First-principles data

We ran HSE06+D3(BJ) on 1T-platinum diselenide in P-3m1 and found that its electronic DOS in a window of about ±0.4 eV centered on the Fermi energy is 0.131 states/eV per atom.